At the r2SCAN meta-GGA level, the (11-20) face of rhombohedral V3Ru3Ga2 (space group R3m) (film thickness 10.5 Å) shows a surface energy of 2.4 J/m².
According to PET-OMAD-S (machine-learned potential), the (100) surface of SrCuPtGe2 (space group I-4m2) (6.4 Å film) has a surface energy of 0.9 J/m².
According to PET-OMAD-S (machine-learned potential), the (010) face of orthorhombic Ga3NP2 (space group Imm2) (film thickness 5.5 Å) has a surface energy of 1.0 J/m².
At the PET-OMat-S (machine-learned potential) level, the (100) face of orthorhombic MgZn2S2Se (space group Imm2) (film thickness 5.8 Å) shows a surface energy of 0.4 J/m².
According to GGA-PBEsol, the (0001) face of hexagonal Fe3Si (space group P6_3/mmc) (film thickness 6.1 Å) has a surface energy of 2.2 J/m².
According to PET-MAD-S 1.6 (machine-learned potential), the (001) surface of HfAs (space group Cmcm) (17.5 Å film) has a surface energy of 2.0 J/m².
According to HSE06 hybrid DFT, the (100) face of tetragonal MnAl3 (space group P4_2/mnm) (film thickness 12.4 Å) (remark: doubtful: it includes the strain energy of another functional's geometry) has a surface energy of 1.1 J/m².
According to GGA-PBEsol, the (11-20) face of hexagonal ZrPdAg (space group P6_3/mmc) (film thickness 7.1 Å) has a surface energy of 1.5 J/m².